First-principles data

At the CCSD(T)//ωB97X-D3(BJ) level, the gas-phase dissociative ionization e⁻ + HfCp(NH2)2 → Hf(NH2)2 + Cp⁺ + 2 e⁻ (remark: not checked against measurements; the spin-orbit correction may lower a closed shell slightly too much) shows an Eth (thermochemical, 0 K) of 12.59 eV.